DFT results

| Crystal | Space group | System | Method | Remark | Result | experiment |
|---|---|---|---|---|---|---|
| hafnium tantalum niobium carbide HfTa2Nb2C5 | R-3m, no. 166 | tungsten replacing tantalum, 1 in 8 | PBEsol | - | density of states within about 0.4 eV of the Fermi level 0.295 states/eV per atom | - |
| ordered Cd0.75Hg0.25S(110) surface | Pmn2_1, no. 31 | 10.8 Å film | PBEsol | - | electron affinity 4.53 eV | - |
| francium cobalt fluoride Fr2CoF6 | Fm-3m, no. 225 | cesium replacing francium, 12.5% Cs | r2SCAN | doubtful: the cell may not be fully relaxed | lattice constant a 9.054 Å; mean distance from the doped site to its 12 nearest neighbours 3.216 Å; change in volume per atom -1.048 % | - |
| strontium bismuth oxide SrBi2O6 | P-31m, no. 162 | ruthenium replacing bismuth, 1 in 6 | DD-r2SCANH | - | calculated widest gap near the Fermi level 3.259 eV; calculated gap between filled and empty levels 3.259 eV; net spin moment of the cell 3 μB; largest spin moment on one atom 1.889 μB | undoped SrBi2O6 (P-31m): optical gap = 1.93 eV (diffuse reflectance) |
| cesium uranium oxide Cs2U2O7 | C2/m, no. 12 | barium replacing cesium, 16.7% Ba | HSE06 | - | calculated widest gap near the Fermi level 1.751 eV; calculated gap between filled and empty levels 0.849 eV; net spin moment of the cell 1 μB; largest spin moment on one atom 1.028 μB | - |
| L12 TiPd3 | - | - | r2SCAN | - | density of states within about 0.4 eV of the Fermi level 0.816 states/eV per atom | - |
| lanthanum aluminum nitride La9Al3N2 | P-3m1, no. 164 | - | PBEsol | - | density of states within about 0.4 eV of the Fermi level 0.902 states/eV per atom | - |
| Co2 Ga1 Hf2 In1 Ir2 | P-4m2, no. 115 | thallium replacing indium, 1 in 4 | r2SCAN | - | substitution energy 1.32 eV | - |
| MgCdHg4S6 | Cm | - | PBEsol | - | bulk modulus 60 GPa | - |
| Sc-Pd-Au-Ga compound Sc4Pd2AuGa | R-3m, no. 166 | (10-10) facet, 5.4 Å film | r2SCAN+SOC | doubtful: it includes the strain energy of another functional's geometry | surface energy 1.42 J/m2 | - |
| scandium indium nitride Sc5InN6 | Pmmm, no. 47 | carbon replacing nitrogen (site 2 of 4), 1 in 12 | HSE06 | doubtful: the k-mesh, or the interpolation on it, may be too coarse | calculated widest gap near the Fermi level 1.071 eV | - |
| ordered In0.75Al0.25As(11-20) surface | P3m1, no. 156 | 10.5 Å film | r2SCAN | - | electron affinity 3.96 eV | - |